Ni$_{2}$Co$_{3}$ (space group P4/mmm) by MACE-MPA-0 (machine-learned potential) => average volume per atom 11 Å^3/atom
Cd$_{8}$Mg$_{2}$S$_{6}$TeSe$_{3}$ (space group Pm), at 2 GPa by SevenNet-l3i5+D3(BJ) (machine-learned potential) => average volume per atom 26 Å^3/atom
CI3F3Ge (space group C2/m) by r2SCAN+D3(BJ) => average volume per atom 29 Å^3/atom
Co2CuAl3 (space group P4/mmm), +0.75% biaxial strain in the (100) plane by PET-OMat-S (machine-learned potential) => average volume per atom 12 Å^3/atom